{"compound": "ordered TiS₀.₅Se₁.₂₅Te₀.₂₅", "space_group": "P3m1, trigonal", "method": "r²SCAN+D3(BJ)", "formation energy [eV/atom]": -1.31}
{"compound": "Ta4Co3Ir3Al6", "space_group": "Fmm2", "system": "Fmm2 order with 50% unlike pairs", "method": "PBEsol", "density of states within about 0.4 eV of the Fermi level [states/eV per atom]": 0.818, "spin polarisation near the Fermi level [%]": -3.95, "largest spin moment on one atom [μB]": 0.564, "energy relative to the Fmm2 order with 75% unlike pairs [meV/atom]": -5.392}